Crystal & System & Functional & Remark & Result \\
\hline
amorphous InGaZnO4 of low density (5.24 g/cm³) & O atom (bonded to 3 Ga; 3.87 Å from the defect) at an O vacancy (charge 0; the missing O was bonded to 2 In and 1 Ga; nearest metals In at 1.7 Å, In at 1.8 Å, Ga at 2.2 Å, Ga at 2.9 Å and In at 3.4 Å) & r2SCAN meta-GGA & such values missed their lab check; a learned potential made the glass & ¹⁷O quadrupole coupling C_Q (eQV_zz/h) 4.83 MHz; EFG asymmetry parameter η 0.38 \\
O at an interstitial site in amorphous In-Ga-Zn oxide (In:Ga:Zn = 1:2:1 at. ratio) & at a site where it rests at charge 0 as a peroxide ion, with O bonded to Ga at 1.91 Å, Ga at 2.11 Å, and O bonded to Ga at 1.95 Å, Zn at 2.03 Å, Fermi level at the conduction band minimum, against ½O2 & HSE06 hybrid DFT & a learned potential made the glass; not checked against measurements, and a related check on crystals missed; a single hole may be bound too weakly; one site in one model; includes a lasting rearrangement of the glass & formation energy in charge state -1 0.39 eV \\
CH$_3$CH$_2$CH$_2$(ads) → CH$_3$CH$_2$CH(ads) + H(ads) on the Pt(111) surface & - & RPBE//rev-vdW-DF2 & not checked against measurements & reaction energy E$_{rxn}$, non-interacting separate adsorbates 0.08 eV \\
180°-twisted heterobilayer of SnSe$_2$ atop HfSe$_2$ with the stacking sequence AbC AcB & site order bottom to top, uppercase = anion, coherently strained layers & r2SCAN+rVV10 & not checked against measurements & interlayer separation measured between the facing planes of atoms 3.148 Å; potential step (top vacuum minus bottom vacuum) 30.1 mV; in-plane rigid-layer mode frequency 13.8 cm⁻¹; layer-breathing phonon frequency with the layers treated as rigid 26.6 cm⁻¹; net number of electrons transferred per unit area from the lower layer to the upper layer 0.01 ×10¹² cm⁻² \\
surface of amorphous HfO$_2$, initially clean, on which O atoms at an areal density of 2.5 nm⁻² have each been replaced with 2 F & in-plane supercell area: 1.20 nm2 & r2SCAN+rVV10 & a rebuilt layer, which a real surface needn't reach; one patch of a glass that a learned potential made & number of cleaved back bonds in the supercell 3 \\
polar orthorhombic (Pca21) Hf0.5Zr0.5O2 with uncompensated vacancies on 3.12% of the O sites & (001) film at 0% biaxial strain, one quasi-random Hf16Zr16O62 cell & DFT-LDA & not checked against measurements & average clamped static dielectric constant 22.8; film k value (static, out-of-plane, fixed strain) 22.9; orientationally averaged ε$_∞$ 5.83; static relative permittivity ε$_r$ along the long axis a at constant strain 20.5; static relative permittivity ε$_r$ along the b axis at constant strain 24.9; static relative permittivity ε$_r$ along the polar c-axis at constant strain 22.9 \\
free pair of neutral selenium and rhodium atoms & lowest electronic state found, interaction energy divided by the bare nuclear Coulomb repulsion & scalar-relativistic r2SCAN & not checked against measurements & screening function at r = 0.7 Å 0.0227; screening function at r = 0.8 Å 0.0160; screening function at r = 0.9 Å 0.0113; screening function at r = 1 Å 0.00779; screening function at r = 1.1 Å 0.00524; screening function at r = 1.2 Å 0.00347 \\
WOCl$_3$ on Si-terminated tetragonal WSi$_2$(112) & - & r2SCAN+rVV10//rev-vdW-DF2 & the same calculation in rev-vdW-DF2 missed its lab check on binding energies; the surface itself rearranges; some starts fell apart, so it may be short-lived & ΔG$_{ads}$ (harmonic approximation, 200 °C, 10 Pa) -1.73 eV; ΔG$_{ads}$ (harmonic approximation, 300 °C, 10 Pa) -1.41 eV; ΔG$_{ads}$ (harmonic approximation, 400 °C, 10 Pa) -1.10 eV \\
the gas-phase dissociative ionization e⁻ + SbOF3 → SbF3 + O⁺ + 2 e⁻ & - & r2SCAN-D4//ωB97X-D3(BJ) & not checked against measurements & thermodynamic energy threshold E$_{thr}$ at 0 K 15.70 eV \\
cassiterite (tin(IV) oxide) & tin–oxygen divacancy, charge -1, spin 1/2, about C1 symmetry, nucleus: Sn with 6 O at 1.93 to 2.13 Å, 2.09 Å from the atom with the most spin & HSE06 hybrid DFT & - & N↑ − N↓ in the atom's Voronoi cell -0.005 electrons; s contribution to the site's PAW-sphere spin magnetisation -0.004 electrons; N$_p$↑ − N$_p$↓ in the atom's PAW sphere -0.007 electrons; d-projected spin magnetization within the atom's PAW sphere -0.001 electrons; f-orbital spin population in the atom's PAW sphere 0.002 electrons \\
dissociation of adsorbed CH$_3$OH into adsorbed CH$_3$O and H on CO-precovered Rh(111) (6.0 CO per nm²) & periodic surface cell of 1.01 square nanometres & harmonic transition-state theory on rev-vdW-DF2 & this method missed its lab check on clean surfaces' barriers; any barrier to entering the layer is left out & log10 of the reactive uptake coefficient at 300 °C, excluding site blocking by the layer -3.1 \\
corundum-type gallium sesquioxide & substitutional As impurity at the Ga site, uncharged & DFT (PBEsol) & - & smallest eigenvalue of the on-site force-constant matrix of As 13.5 eV/Å²; As self-force constant in the principal direction of intermediate stiffness 14.6 eV/Å²; As self-force constant along the stiffest principal axis 14.6 eV/Å² \\
Si$_3$N$_4$ with an amorphous structure & one He atom, most favorable site in one cell, center to nearest glass atom 2.61 Å before insertion, shortest contact after insertion 2.63 Å for He–N, no thermal motion & r2SCAN+rVV10 & a learned potential made the glass & Bader charge on He -0.03 e; Δr$_{max}$ of the host atoms 0.03 Å; host strain energy 0.01 eV \\
clean Cu(110) surface after uptake of 1.4 Br atoms/nm² & removal of one surface atom as Cu(g), in-plane supercell area: 0.72 nm2 & RPBE//r2SCAN+rVV10 & not checked against measurements; an upper bound & ΔE$_{rem}$ (minimum over sites found, any ligands supplied by the surface) 3.28 eV \\
bare Ta(110) & surface Ta atom (bonded to H and 10 Ta, and to O of the adsorbate; level with the adsorbate-free surface's top heavy atom) beside reacted MeOH (split into CH3O (on Ta) and H (on Ta)), coverage 0.81 per nm² & r2SCAN+rVV10 & other products may be lower & d_Ta-H 2.01 Å; lower end of the Ta–Ta bond-length range 2.79 Å; longest Ta–Ta bond length 3.29 Å; substrate–adsorbate bond distance d(Ta–O) 2.20 Å \\
gaseous RuCl2(OH) & name: dichloro(hydroxo)ruthenium & PBE0-D3(BJ)//ωB97X-D3(BJ) & a ground state's spin is unsure & ΔE$_{elec}$ (doublet − quartet) 0.19 eV \\